Calculated properties

rev-vdW-DF2 run on N2H4* → 2 NH2* at an Ir(111) surface covered beforehand by 1.9 (EtCp) per square nanometre, 1.61 nm² cell finished: transition-state N–N bond length for the bond being broken = 1.81 Å, imaginary frequency of the transition state (magnitude, rigid slab) = 384 cm⁻¹, net QTAIM charge on the adsorbate in the transition state = 0.02 e, ΔE_ZPE‡ for the forward reaction = -0.08 eV
rev-vdW-DF2 run on N2H4* → 2 NH2* on CO-precovered Ru(0001) (9.8 CO/nm²), 1.02 nm² cell finished: transition-state N–N bond length for the bond being broken = 2.15 Å, imaginary frequency of the transition state (magnitude, rigid slab) = 243 cm⁻¹, net QTAIM charge on the adsorbate in the transition state = -0.09 e, ΔE_ZPE‡ for the forward reaction = -0.16 eV